With rev-vdW-DF2, we obtain for CCH₂CHC(ads) on Ru(0001) a smallest bond length between C of the adsorbate and Ru of the surface of 1.99 Å, a r_max(C–C), adsorbate-internal bonds of 1.53 Å and a max. C-H bond length (adsorbate) of 1.10 Å.